DFT results

PET-MAD-S 1.6 (machine-learned potential) run on GaAl2P2Sb (I-4m2, No. 119) finished: elastic constant C44 = 51.11 GPa, Poisson's ratio (Hill average) = 0.261, Vickers hardness (empirical estimate) = 5.804 GPa, longitudinal speed of sound in a polycrystal = 5.685 km/s, transverse speed of sound in a polycrystal = 3.234 km/s, elastic Debye temperature = 375.5 K